Simulation summary

When Mo2C (space group Pbcn) (ζ-Fe2N-type structure, axes a < c < b, in tension along [100], other stresses relaxed) is calculated with DFT (r2SCAN), the shortest Mo-C distance (among the unstrained crystal's neighbours, at the highest stress) is 2.11 Å and the longest Mo-C distance (among the unstrained crystal's neighbours, at the highest stress) is 2.16 Å.